Simulation summary

[r²SCAN+rVV10] Sc4GeSe3 in I4/mmm, #139 (remark: 90% if the elements aren't told apart): area fraction of the dominant facet family in the Wulff shape = 59 %